| Formula | Space group | Case | Theory | a_iso(¹⁴N) [MHz] | ¹⁴N anisotropic hyperfine constant b (A∥ = a + 2b) [MHz] | e²Qq/h (¹⁴N) [MHz] | Spin-up minus spin-down electron count in the atom's Voronoi cell [electrons] |
|---|---|---|---|---|---|---|---|
| wurtzite AlN | P63mc | Zn on Al's site next to a vacancy of N, charge -1, spin 1/2, about Cs symmetry, nucleus: N with 4 Al at 1.87 to 1.89 Å, 1.88 Å from the atom with the most spin | PBEsol on HSE06 geometries | 20.5 | 2.06 | -0.18 | 0.047 |
| wurtzite GaN | - | Ca_Ga–Sc_Ga, charge 0, spin 1/2, about C1 symmetry, nucleus: N with 4 Ga at 1.92 to 1.96 Å, 2.88 Å from the atom with the most spin | DD-PBE0 on HSE06 geometries | 3.43 | 3.66 | 0.26 | 0.065 |